DFT results

LaY$_{4}$In$_{5}$ [P4/mmm], (110) surface plane, top layer LaY$_{4}$In$_{5}$, then LaY$_{4}$In$_{5}$; r2SCAN; out-of-plane displacement of outer lanthanum atoms (positive away from the slab centre) 0.17 Å; out-of-plane displacement of outer yttrium atoms (positive away from the slab centre) 0.09 Å
cubic boron arsenide [F$\bar{4}$3m], silicon atom occupying a boron lattice site neighboring an arsenic-on-boron antisite; HSE06 (remark: shallow levels aren't counted); maximum stable defect charge q 3 e; most negative thermodynamically stable charge state -1 e